First-principles data

According to r2SCAN, Li$_{5}$CuSb$_{2}$S$_{8}$ (P1) (remark: doubtful) has a hole conductivity effective mass (directional harmonic mean) of 1.409 mₑ.
According to PBEsol+D3(BJ), Cs$_{2}$TeI$_{4}$ (I4/mmm) has a hole conductivity effective mass (directional harmonic mean) of 4.758 mₑ.
According to r2SCAN+rVV10, a two-dimensional (2D) nanosheet of HfS$_{2}$ (R$\bar{3}$m) (2-layer slab) has a hole conductivity effective mass (directional harmonic mean) of 0.269 mₑ.
At the vdW-DF-cx level, Ge$_{2}$SnClF$_{7}$ (Cm) (remark: doubtful) shows a hole conductivity effective mass (directional harmonic mean) of 3.342 mₑ.
At the OFR2 level, BaMgO$_{2}$ (P4/nmm) (remark: doubtful) shows a hole conductivity effective mass (directional harmonic mean) of 1.516 mₑ.
At the PBEsol level, ScSbO4 (P21/c) shows a hole conductivity effective mass (directional harmonic mean) of 1.839 mₑ and a median of the energy distribution of optical transitions of 7.885 eV.
At the LDA level, a two-dimensional (2D) nanosheet of BiSbS$_{2}$I$_{2}$ (Pmn2$_{1}$) (2-layer slab) (remark: doubtful) shows a hole conductivity effective mass (directional harmonic mean) of 3.681 mₑ.
According to GFN1-xTB (tight binding), HfSiGe$_{5}$C$_{7}$ (Cm) (remark: doubtful) has a hole conductivity effective mass (directional harmonic mean) of 3.587 mₑ.
At the r2SCAN level, LiBS$_{2}$ (I$\bar{4}$2d) shows a hole conductivity effective mass (directional harmonic mean) of 0.495 mₑ.
At the r2SCAN+D3(BJ) level, Y$_{3}$Sc$_{2}$InN$_{6}$ (C2/m) shows a hole conductivity effective mass (directional harmonic mean) of 0.487 mₑ.
According to PBEsol, LaCu$_{2}$InO$_{4}$ (P$\bar{3}$m1) has a hole conductivity effective mass (directional harmonic mean) of 1.892 mₑ, a Hill-averaged shear modulus G$_{H}$ of 23.17 GPa, a polycrystalline Young's modulus (Hill) of 65.06 GPa, a C$_{11}$ of 141.8 GPa and a C$_{12}$ of 77.98 GPa.
At the r2SCAN level, Pb$_{5}$SnTe$_{6}$ (C2/m) shows a hole conductivity effective mass (directional harmonic mean) of 0.116 mₑ.
According to PBEsol, Na$_{2}$CuCaYS$_{4}$ (P$\bar{4}$2m) has a hole conductivity effective mass (directional harmonic mean) of 1.507 mₑ.
According to HLE17, InSiS$_{3}$ (P$\bar{3}$1m) has a hole conductivity effective mass (directional harmonic mean) of 2.645 mₑ.
According to r2SCAN+rVV10, a sheet of ZrSe2 (P63mc) (3 layers) has a hole conductivity effective mass (directional harmonic mean) of 0.203 mₑ.
According to GLLB-SC, Sn$_{5}$SiN$_{8}$ (R$\bar{3}$m) has a hole conductivity effective mass (directional harmonic mean) of 0.921 mₑ.
According to vdW-DF2, AlSiO$_{3}$ (P$\bar{3}$1m) has a hole conductivity effective mass (directional harmonic mean) of 0.883 mₑ.
According to HSE12, K$_{3}$F$_{2}$Br (Immm) (remark: doubtful) has a hole conductivity effective mass (directional harmonic mean) of 1.575 mₑ.
At the rVV10 level, a two-dimensional (2D) nanosheet of Sn$_{2}$O$_{3}$ (C2/m) (1L) shows a hole conductivity effective mass (directional harmonic mean) of 1.127 mₑ.
At the MS1 level, Rb2ZrBrCl5 (I4mm) (remark: doubtful) shows a hole conductivity effective mass (directional harmonic mean) of 1.535 mₑ.
According to PBEsol, Bi$_{4}$Y$_{3}$InO$_{12}$ (P1) (remark: doubtful) has a hole conductivity effective mass (directional harmonic mean) of 2.442 mₑ.
At the r2SCAN+D3(BJ) level, a two-dimensional (2D) nanosheet of HfZr$_{3}$S$_{8}$ (P2/m) (1L) shows a hole conductivity effective mass (directional harmonic mean) of 0.277 mₑ.
At the optPBE-vdW level, a two-dimensional (2D) nanosheet of Cu$_{2}$MoSe$_{4}$ (I$\bar{4}$2m) (4-layer slab) shows a hole conductivity effective mass (directional harmonic mean) of 0.963 mₑ.
According to r2SCAN, Sr$_{4}$Zn$_{4}$Bi$_{3}$AsF$_{4}$ (I4mm) (remark: doubtful: the gap is so narrow that the bands may be inverted) has a hole conductivity effective mass (directional harmonic mean) of 0.257 mₑ.
According to PBEsol, SnSi$_{6}$Ge$_{5}$ (P1) (remark: doubtful: the gap is so narrow that the bands may be inverted) has a hole conductivity effective mass (directional harmonic mean) of 0.303 mₑ.
According to SOGGA, NaAgGa$_{2}$Se$_{4}$ (I$\bar{4}$) has a hole conductivity effective mass (directional harmonic mean) of 0.315 mₑ, a Hill-averaged shear modulus G$_{H}$ of 10.54 GPa, a polycrystalline Young's modulus (Hill) of 29.38 GPa, a max. Γ phonon freq. (computed cell) of 251.2 cm⁻¹, a ν$_{H}$ of 0.394 and an isotropic aggregate V$_{P}$ of 3.520 km/s.
At the r2SCAN level, K$_{2}$TlCl$_{3}$ (Immm) (remark: doubtful) shows a hole conductivity effective mass (directional harmonic mean) of 1.011 mₑ.
At the WC level, BaScTe3 (C2/m) shows a hole conductivity effective mass (directional harmonic mean) of 0.898 mₑ.
At the LDA level, MgCu$_{2}$SiSe$_{3}$Te (Cm) shows a hole conductivity effective mass (directional harmonic mean) of 0.281 mₑ.
At the rVV10 level, a sheet of W3Mo2S6Se4 (Cm) (2 layers) shows a hole conductivity effective mass (directional harmonic mean) of 1.077 mₑ.
At the PBEsol level, Zn5S4Se (I-4) shows a hole conductivity effective mass (directional harmonic mean) of 0.330 mₑ.
At the HSE06 level, CsKAcBiTe$_{4}$ (P2/m) shows a hole conductivity effective mass (directional harmonic mean) of 0.545 mₑ and an energy of mixing ΔE$_{mix}$ (reference states: K$_{2}$AcBiTe$_{4}$ and Cs$_{2}$AcBiTe$_{4}$, both in space group P2/m) of 22.49 meV/atom.